At the PBEsol level, Mg7CoGe6O21 (space group R-3) (intermediate pair configuration) shows a net magnetic moment of the simulation cell (spin only) of 2 Bohr magnetons and a largest local spin magnetic moment μ_spin of 0.729 Bohr magnetons.

According to PBEsol+SOC, a N-on-O substitution (N_O) (4-fold site) in Y6UO12 (space group R-3) (1 of 24 replaced) has a net magnetic moment of the simulation cell (spin only) of 1.001 Bohr magnetons, a largest local spin magnetic moment μ_spin of 0.492 Bohr magnetons and a magnitude of the largest atomic orbital magnetic moment of 0.002 Bohr magnetons.